First-principles data

Within HSE, Ba8Mn8O21 in C2 is found to have a calculated least direct gap of 2.69 eV and a calculated band gap with spin-orbit coupling of 2.64 eV.